Computed values

Calculations on MgBe3Te4 (P-4m2) with r2SCAN+rVV10 yield a calculated band-gap energy of 2.33 eV.

With DFT-HSE06, we obtain for CsLaSiO4 (P2_12_12_1) a calculated band-gap energy of 6.29 eV.

With r2SCAN+rVV10, we obtain for Na3LiCd2Ge2Se8 (P-4) a calculated band-gap energy of 2.11 eV.

Calculations on Mg3WN4 (Pmn21) with DD-r2SCANH with spin-orbit coupling yield a calculated band-gap energy of 5.62 eV.

With DFT-HSE06, we obtain for In3AlGeSiAs4 (Pmn2_1) a calculated band-gap energy of 1.08 eV.

Calculations on CsZnInAs2 (I-4m2) with HSE06+D3 yield a calculated band-gap energy of 0.74 eV.

With DFT-r2SCAN, we obtain for Zr3W2N8 (Cmce) a calculated band-gap energy of 1.27 eV.

With DFT-HSE06, we obtain for NiW2S6 (P-3m1) a calculated band-gap energy of 0.44 eV.

Calculations on SiP3H (R3) with TASK yield a calculated band-gap energy of 2.03 eV.

Calculations on NaLuF4 (P3) with DFT-r2SCAN yield a calculated band-gap energy of 7.95 eV.

With DFT-r2SCAN, we obtain for ScMn3Co4Sb4 (P-43m) a calculated band-gap energy of 0.00 eV.

Calculations on BaLaY3Si3O13 (P-1) with DFT-r2SCAN yield a calculated band-gap energy of 5.39 eV.

With DFT-HSE06, we obtain for Si3BAs5 (C2/m) a calculated band-gap energy of 0.90 eV.

With G0W0 with spin-orbit coupling, we obtain for Zn5Se3Cl4 (C2/m) a calculated band-gap energy of 3.94 eV.

With DFT-r2SCAN, we obtain for SrCaVMoO6 (P21) a calculated band-gap energy of 0.00 eV.

Calculations on Cu3Co2AlO6 (P6_3/mcm) with r2SCAN+U yield a calculated band-gap energy of 1.63 eV.

With HSE06+D3, we obtain for CuCdAuSiTe4 (P222) a calculated band-gap energy of 0.40 eV.

With DFT-HSE06, we obtain for Ca2InGa2GeSi2O12F (P2_1/m) a calculated band-gap energy of 4.23 eV.

Calculations on Ni5O8 (C2/m) with r2SCAN+U yield a calculated band-gap energy of 1.15 eV.

Calculations on CaHfNi2BiSb (P-4m2) with DFT-r2SCAN yield a calculated band-gap energy of 0.36 eV.

With DFT-HSE06, we obtain for SiSe (Cmc2_1) a calculated band-gap energy of 0.95 eV.

Calculations on Pt2Se3 (R-3m) with r2SCAN+rVV10 yield a calculated band-gap energy of 0.00 eV.

With DFT-HSE06, we obtain for MgSi(BO3)2 (R-3) a calculated band-gap energy of 7.80 eV.

Calculations on Ag2MgTe2 (Fdd2) with DD-r2SCANH with spin-orbit coupling yield a calculated band-gap energy of 1.61 eV.